First-principles data

TlAgNpSe3 (Cmcm) was studied in HSE06, where its calculated minimum vertical gap between the valence and conduction bands equals 1.71 eV. C₁₂H₂₁CuN₂Si (P1̄, triclinic) was studied in HSE06, where its calculated minimum vertical gap between the valence and conduction bands equals 4.29 eV and its calculated band gap in the presence of spin-orbit coupling equals 4.28 eV. Cu2MgSnS4 (I-42m) was studied in HSE06, where its calculated minimum vertical gap between the valence and conduction bands equals 1.48 eV, its calculated band gap in the presence of spin-orbit coupling equals 1.47 eV and its calculated lowest direct energy gap with spin–orbit effects equals 1.47 eV. In the lab, it shows a band gap of 1.6 eV. Within HSE06, alpha-manganese monosulfide (Fm3̄m, cubic) is found to have a calculated minimum vertical gap between the valence and conduction bands of 3.46 eV.